Calculated properties

| Formula | Case | Method | Remark | Result |
|---|---|---|---|---|
| InGaZnO4 quenched into the amorphous state at 270 K ps⁻¹ | In atom (bonded to 6 O; 3.75 Å from the defect) at an O vacancy (charge 0; the missing O was bonded to 2 In and 1 Ga; nearest metals In at 1.7 Å, In at 1.8 Å, Ga at 2.4 Å, Ga at 3.5 Å and In at 3.7 Å) | LAK on r2SCAN geometries | such values missed their lab check, which had only other elements; a learned potential made the glass; includes a lasting rearrangement of the glass | indium-115 quadrupolar coupling C_Q 202 MHz |
| amorphous In-Ga-Zn oxide (In:Ga:Zn = 3:1:2) | In atom (bonded to 4 O; 3.06 Å from the defect) at interstitial H (charge -1; as a hydroxyl; nearest metals In at 2.6 Å, In at 2.7 Å, In at 3.0 Å, In at 3.0 Å and In at 3.1 Å) | LAK on r2SCAN geometries | such values missed their lab check, which had only other elements; a learned potential made the glass; the structure isn't a minimum in HSE06; it may ionize in a larger cell; metals trap two of the electrons, and in HSE06 such forms are almost never as stable as charge +1; includes a lasting rearrangement of the glass | indium-115 quadrupolar coupling C_Q -464 MHz |
| amorphous In-Ga-Zn-O (In:Ga:Zn = 5:1:6) | In atom (neighbours O at 2.03, 2.07, 2.09 and 2.10 Å; nearest metal Zn at 3.23 Å; 2.64 Å from the defect) at interstitial H (charge +1; as a hydroxyl; nearest metals Zn at 2.5 Å, Zn at 2.6 Å, In at 2.6 Å, In at 2.6 Å and In at 2.8 Å) | LAK on r2SCAN geometries | such values missed their lab check, which had only other elements; a learned potential made the glass | indium-115 quadrupolar coupling C_Q -143 MHz; quadrupole asymmetry parameter η 0.64 |
| amorphous In-Ga-Zn-O (In:Ga:Zn = 4:2:3) | In atom (bonded to 5 O; 3.75 Å from the defect) at an O vacancy holding one H (charge -1; as H on metal; the missing O was bonded to 3 In; nearest metals In at 1.4 Å, In at 2.1 Å, In at 2.3 Å, Zn at 2.9 Å and Zn at 3.3 Å) | LAK on r2SCAN geometries | such values missed their lab check, which had only other elements; a learned potential made the glass; it may ionize in a larger cell; metals trap two of the electrons, and in HSE06 such forms are almost never as stable as charge +1 | indium-115 quadrupolar coupling C_Q -212 MHz |
| amorphous In-Ga-Zn oxide (In:Ga:Zn = 10:1:1) | In atom (bonded to 4 O at 2.01 to 2.15 Å), defect-free, quenched sample 3 | HSE06 on r2SCAN geometries | such values missed their lab check, which had only other elements; a learned potential made the glass; the sign means little, as η is near 1 | indium-115 quadrupolar coupling C_Q -309 MHz |
| amorphous In-Ga-Zn-O (In:Ga:Zn = 5:1:3) | In atom (bonded to 6 O; 3.92 Å from the defect) at interstitial H (charge -1; as H on metal; nearest metals Zn at 1.7 Å, In at 1.9 Å, In at 2.9 Å, Zn at 3.1 Å and In at 3.5 Å) | HSE06 on r2SCAN geometries | such values missed their lab check, which had only other elements; a learned potential made the glass; usually not the lowest form at this charge; includes a lasting rearrangement of the glass | indium-115 quadrupolar coupling C_Q 143 MHz |
| amorphous oxide of In and Ga in the atomic ratio 3:1 | In atom (bonded to 5 O at 2.03 to 2.25 Å), sample 3, generated by quenching, no defect introduced | DFT-r2SCAN | such values missed their lab check, which had only other elements; a learned potential made the glass | indium-115 quadrupolar coupling C_Q 381 MHz; quadrupole asymmetry parameter η 0.80 |
| amorphous In-Ga-Zn-O (In:Ga:Zn = 1:3:6) | In atom (bonded to 6 O; to 5 O without the defect; 3.91 Å from the defect) at interstitial H (charge -1; as a hydroxyl; nearest metals Zn at 2.4 Å, Ga at 2.4 Å, Zn at 2.6 Å, Ga at 2.9 Å and Zn at 3.2 Å) | HSE06 on r2SCAN geometries | such values missed their lab check, which had only other elements; a learned potential made the glass; it may ionize in a larger cell; metals trap two of the electrons, and in HSE06 such forms are almost never as stable as charge +1 | indium-115 quadrupolar coupling C_Q -387 MHz |
| amorphous oxide of In and Zn in the atomic ratio 5:1 | In atom (bonded to 6 O; 2.88 Å from the defect) at interstitial H (charge -1; as a hydroxyl; nearest metals In at 2.7 Å, In at 2.8 Å, In at 2.8 Å, In at 2.8 Å and In at 2.9 Å) | DFT-r2SCAN | such values missed their lab check, which had only other elements; a learned potential made the glass; metals trap two of the electrons, and in HSE06 such forms are almost never as stable as charge +1; includes a lasting rearrangement of the glass | indium-115 quadrupolar coupling C_Q 290 MHz; quadrupole asymmetry parameter η 0.70 |
| amorphous oxide of In and Ga in the atomic ratio 1:1 | In atom (with a share of the trapped electrons; neighbours O at 2.13, 2.14, 2.16, 2.31 and 2.61 Å; nearest metal In at 2.96 Å; 3.09 Å from the defect) at interstitial H (charge -1; as a hydroxyl; nearest metals In at 2.4 Å, In at 2.5 Å, Ga at 2.8 Å, In at 2.9 Å and In at 3.0 Å) | HSE06 on r2SCAN geometries | such values missed their lab check, which had only other elements; a learned potential made the glass; it may ionize in a larger cell; metals trap two of the electrons, and in HSE06 such forms are almost never as stable as charge +1; includes a lasting rearrangement of the glass | indium-115 quadrupolar coupling C_Q 256 MHz; quadrupole asymmetry parameter η 0.44 |
| amorphous-phase In2O3 | In atom (bonded to 5 O; 2.75 Å from the defect) at interstitial H (charge +1; as a hydroxyl; nearest metals In at 2.7 Å, In at 2.8 Å, In at 3.1 Å, In at 3.2 Å and In at 3.2 Å) | HSE06 on r2SCAN geometries | such values missed their lab check, which had only other elements; a learned potential made the glass; includes a lasting rearrangement of the glass | indium-115 quadrupolar coupling C_Q -217 MHz |
| amorphous oxide of In and Zn in the atomic ratio 1:1 | In atom (bonded to 6 O; 3.43 Å from the defect) at interstitial H (charge -1; as H on metal; nearest metals Zn at 1.7 Å, In at 1.8 Å, Zn at 2.5 Å, In at 2.8 Å and Zn at 3.3 Å) | LAK on r2SCAN geometries | such values missed their lab check, which had only other elements; a learned potential made the glass; usually not the lowest form at this charge | indium-115 quadrupolar coupling C_Q -108 MHz |
| amorphous In-Ga-Zn oxide (In:Ga:Zn = 4:1:1) | In atom (bonded to 7 O at 2.17 to 2.63 Å), defect-free, quenched sample 4 | r2SCAN with semicore states | such values missed their lab check, which had only other elements; a learned potential made the glass; the sign means little, as η is near 1 | indium-115 quadrupolar coupling C_Q -175 MHz |
| amorphous In-Ga-Zn-O (In:Ga:Zn = 2:1:1) | In atom (bonded to 6 O; 3.87 Å from the defect) at an O vacancy holding one H (charge -1; as H on metal; the missing O was bonded to 1 In, 1 Ga and 1 Zn; nearest metals Zn at 1.9 Å, In at 2.2 Å, Ga at 2.4 Å, Ga at 3.0 Å and Ga at 3.4 Å) | HSE06 on r2SCAN geometries | such values missed their lab check, which had only other elements; a learned potential made the glass; metals trap two of the electrons, and in HSE06 such forms are almost never as stable as charge +1; includes a lasting rearrangement of the glass | indium-115 quadrupolar coupling C_Q 114 MHz |
| amorphous In-Ga-Zn-O (In:Ga:Zn = 3:1:1) | In atom (bonded to 5 O; 3.55 Å from the defect) at an O vacancy holding one H (charge +1; as H on metal; the missing O was bonded to 2 In, 1 Ga and 1 Zn; nearest metals Ga at 1.9 Å, In at 2.4 Å, In at 2.5 Å, Zn at 2.6 Å and In at 3.4 Å) | LAK on r2SCAN geometries | such values missed their lab check, which had only other elements; a learned potential made the glass | indium-115 quadrupolar coupling C_Q 187 MHz |
| amorphous In-Zn oxide (In:Zn = 2:1) | In atom (bonded to 5 O at 2.12 to 2.20 Å), defect-free, quenched sample 1 | LAK on r2SCAN geometries | such values missed their lab check, which had only other elements; a learned potential made the glass | indium-115 quadrupolar coupling C_Q 229 MHz |